With LAK with a full core hole on r2SCAN geometries, we obtain for an O atom (neighbours Ga at 1.84 Å (which has 4 O), Zn at 1.96 Å (4 O), In at 2.15 Å (5 O)) in underdense amorphous InGaZnO4 of density 5.53 g/cm³ (defect-free quenched configuration #4, spectral broadening 1 eV, measured ZnO peak used as the energy calibration standard) (remark: such values missed their lab check; a learned potential made the glass) an onset of the O K-edge absorption (where the cross-section reaches 0.25 Mb) of 531.57 eV, a centroid of the O K-edge absorption (over 528 to 548 eV) of 538.46 eV, a peak energy of the O K-edge absorption (1st of 4 peaks) of 533.2 eV, a peak energy of the O K-edge absorption (2nd of 4 peaks) of 538.4 eV, a peak energy of the O K-edge absorption (3rd of 4 peaks) of 540.8 eV and a peak energy of the O K-edge absorption (4th of 4 peaks) of 545.2 eV.